Formula; System; Functional; Remark; Result
hydroxylated α-Al2O3(1-102), with 4.1 terminal OH and 4.1 bridging OH per nm²; ordered monolayer of the aminosilane C10H17NSi (O-H* + R-SiMe2(NMe2) → O-SiMe2R* + HNMe2, R = phenyl), 2.74 molecules per nm², 2 per cell; rev-vdW-DF2; not checked against measurements; "energy of reaction per attached molecule starting from the unfunctionalised substrate and the gas (negative if downhill) -1.02 eV; reaction energy per unit area relative to the uncoated surface and gas-phase molecules (negative = favorable) -2.8 eV/nm²"
bare tetragonal SrTiO3(001), TiO2-ended; ordered monolayer of the phosphonic acid C12H27O3P (R-PO(OH)2 → RPO3H* + H*, R = dodecyl, H* on a surface anion), 4.95 molecules per nm², 3 per cell; BEEF-vdW on rev-vdW-DF2 geometries; "not checked against measurements; a proton has passed between the heads, so the equation gives their average form"; energy of reaction per attached molecule starting from the unfunctionalised substrate and the gas (negative if downhill) -2.63 eV